With transition-state theory on r²SCAN+rVV10, we obtain for the reaction NH3(g) → NH2* + H* (dissociative adsorption) at two neighbouring top atoms (bare Si and bare Si) on otherwise hydrogen-terminated Si(111) surface (1.15 nm² simulation cell) (remark: this method missed its lab check on barriers) a log₁₀ of the first-order rate constant for reaction from the adsorbed state, in s⁻¹, at 400 °C of 10.4, a log₁₀ of the first-order rate constant for reaction from the adsorbed state, in s⁻¹, at 600 °C of 10.9, a log₁₀ of the first-order rate constant for reaction from the adsorbed state, in s⁻¹, at 800 °C of 11.2 and a log₁₀ of the first-order rate constant for reaction from the adsorbed state, in s⁻¹, at 1000 °C of 11.5.
Calculations on the reaction AsH3(g) → AsH2* + H* (dissociative adsorption; AsH2 goes to the Si atom and H to the Ge atom) at neighbouring atoms of two dimers in one row (bare Si and bare Ge) on 2×1-reconstructed clean Si(001) (2.36 nm² simulation cell) with transition-state theory on rev-vdW-DF2//r²SCAN+rVV10 (remark: r2SCAN+rVV10 missed its lab check on barriers; a state with two lone dangling bonds may have a lower, spin-polarized form) yield a log₁₀ of the first-order rate constant for reaction from the adsorbed state, in s⁻¹, at 1000 °C of 11.2.
With transition-state theory on rev-vdW-DF2//r²SCAN+rVV10, we obtain for the etch step (*O)Si(OH)3 + H2O(g) + H2O(g) → *OH + H2O(g) + Si(OH)4(g) (H2O breaking the last Si-O back bond, with a second H2O as the proton's relay; once the site has reacted with 2 H2O) on noncrystalline SiO2 surface with 4.1 OH per 100 Å² (four-coordinate Si site, Si-O = 1.61/1.61/1.63/1.65 Å in the initial state, 1.63 Å bond dissociates, 1.45 nm² periodic cell) (remark: r2SCAN+rVV10 missed its lab check on barriers; a higher saddle may lie on the way; one patch of a glass that a learned potential made; one site of one small amorphous model; the products lie above the transition state; the surface is metastable, as it has a lower form) a base-10 logarithm of the first-order rate constant in s⁻¹ for reaction of the adsorbed reactant at 25 °C of -14.2, a base-10 logarithm of the first-order rate constant in s⁻¹ for reaction of the adsorbed reactant at 250 °C of -3.8 and a base-10 logarithm of the first-order rate constant in s⁻¹ for reaction of the adsorbed reactant at 600 °C of 1.7.